bare Ru(0001) surface, reaction [C5H7O2]* + HfCp2Cl2 → Cl* + [C5H7O2]Hf(C5H5)2Cl* (HfCp2Cl2 = dichlorobis(cyclopentadienyl)hafnium) at a full inhibitor layer of acetylacetone (enol) (bound by Hacac → C5H7O2* + ½ H2; 2.5 per nm²), less one molecule per cell,, in-plane cell area 1.57 nm² / rev-vdW-DF2//r2SCAN+rVV10 (remark: not checked against measurements) / saddle-point energy relative to the isolated reactants: -0.26 eV / activation barrier relative to the adsorbed state: 0.63 eV / reaction energy before product desorption, relative to the separated reactants: -1.07 eV
a-SiO₂ with an OH site density of 4.1 sites/nm², reaction Mo(CO)6 → Mo(CO)5* + CO at a full inhibitor layer of trimethoxy(phenyl)silane (bound by SiPh(OMe)3 + H* → SiC8H11O2* + CH4O; 2.1 per nm²), less one molecule per cell,, in-plane cell area 1.45 nm² / ωB97M-V//r2SCAN+rVV10 (remark: not checked against measurements; one patch of a glass that a learned potential made; the reference layer relaxed to a lower form; the slab has a lower form) / saddle-point energy relative to the isolated reactants: 0.49 eV / activation barrier relative to the adsorbed state: 1.25 eV / change in transition-state energy due to the inhibitor (inhibited − uninhibited, most favorable site on each): 0.27 eV / reaction energy before product desorption, relative to the separated reactants: -0.01 eV / overall energy change of reaction from isolated reactants to isolated products: 0.12 eV
amorphous Si₃N₄ with 4.3×10¹⁴ cm⁻² NH₂ and 4.3×10¹⁴ cm⁻² NH, reaction N-H* + HfCp2Me2 → N-Hf(C5H5)2Me* + CH4 (HfCp2Me2 = bis(cyclopentadienyl)dimethylhafnium) at a full inhibitor layer of acetylacetone (enol) (bound by Hacac + NH2* → C5H7O2* + NH3; 3.4 per nm²), less one molecule per cell,, in-plane cell area 1.16 nm² / rev-vdW-DF2//r2SCAN+rVV10 (remark: not checked against measurements; its edge-sharing tetrahedra may be unusually reactive; one patch of a glass that a learned potential made; the slab has a lower form) / saddle-point energy relative to the isolated reactants: 2.11 eV / activation barrier relative to the adsorbed state: 2.81 eV / change in transition-state energy due to the inhibitor (inhibited − uninhibited, most favorable site on each): 1.93 eV / reaction energy before product desorption, relative to the separated reactants: 0.76 eV / overall energy change of reaction from isolated reactants to isolated products: -0.24 eV
bare W(110) surface, reaction AlMe2(OiPr) → AlC4H10O* + CH3* (AlMe2(OiPr) = isopropoxodimethylaluminium) at a full inhibitor layer of acetic acid (bound by AcOH → C2H3O2* + ½ H2; 7.4 per nm²), in-plane cell area 1.48 nm² / optB88-vdW//r2SCAN+rVV10 (remark: not checked against measurements; from a constrained structure, not a true saddle) / saddle-point energy relative to the isolated reactants: 6.36 eV / activation barrier relative to the adsorbed state: 7.86 eV / change in transition-state energy due to the inhibitor (inhibited − uninhibited, most favorable site on each): 8.90 eV
bare Al₂O₃(0001) (α phase), reaction MoF6 → MoF5* + F* (dissociative adsorption), in-plane supercell area 1.37 nm² / rev-vdW-DF2//r2SCAN+rVV10 (remark: r2SCAN+rVV10 missed its lab check on barriers; a barrierless path may exist; a lower path may exist; the path was followed in a higher electronic state; the saddle covers only part of the step; the saddle may be that of another motion) / energy of the transition state above the separated reactants: -0.47 eV
a-HfO₂ with an OH site density of 6.7 sites/nm², reaction [C6H6N]* + HfCp2Me2 → Me* + [C6H6N]Hf(C5H5)2Me (HfCp2Me2 = bis(cyclopentadienyl)dimethylhafnium) at a full inhibitor layer of aniline (bound by aniline + OH* → C6H6N* + H2O; 4.2 per nm²), in-plane cell area 1.19 nm² / rev-vdW-DF2//r2SCAN+rVV10 (remark: not checked against measurements; one patch of a glass that a learned potential made) / saddle-point energy relative to the isolated reactants: 1.93 eV / activation barrier relative to the adsorbed state: 2.51 eV / reaction energy before product desorption, relative to the separated reactants: -0.45 eV / overall energy change of reaction from isolated reactants to isolated products: 0.41 eV